DFT results

Crystal  Case  Method  Remark  Arrhenius activation energy of desorption of the gaseous product (250 °C) [eV]  Log10 of the rate constant of desorption of the gaseous product in s⁻¹ (250 °C)
a-Al2O3 slab with 7.2 surface OH per nm²  reaction O-H* + SiCl4 → O-SiCl3* + HCl, 1.11 nm² slab cell, gas phase at 10 Pa  transition-state theory on rev-vdW-DF2//r2SCAN+rVV10  not checked against measurements; one patch of a glass that a learned potential made; other bonds change too; the slab has a lower form  0.35  11.7
methylated amorphous SiO2 as a model for SiOCH, with 2.8 Si–CH3 nm⁻² and 1.4 OH nm⁻²  reaction O-H* + Hf(NMe2)4 → O-Hf(NMe2)3* + HNMe2 (Hf(NMe2)4 = tetrakis(dimethylamido)hafnium) at a full inhibitor layer of acetic acid (bound by AcOH + OH* → C2H3O2* + H2O; 0.7 per nm²), 1.45 nm² slab cell, gas phase at 10 Pa  transition-state theory on optB88-vdW//r2SCAN+rVV10  not checked against measurements; one patch of a glass that a learned potential made; the slab may have a lower form; with estimated vibrations  0.66  11.4